{"compound": "YMn2Ga5", "space_group": "I4/mmm, #139", "method": "r2SCAN", "bulk elastic modulus [GPa]": 83}